First-principles data

NiNbSi [P4/nmm, no. 129] by GGA-PBEsol -> elastic constant C33 378.8 GPa, elastic constant C44 117.0 GPa, Drude plasma energy (mean over directions) 4.109 eV, Drude plasma energy (in the basal plane) 3.374 eV, Drude plasma energy (along c) 5.281 eV, resistivity times mean free path, ρλ (mean over directions) 10.24 10⁻¹⁶ Ω m²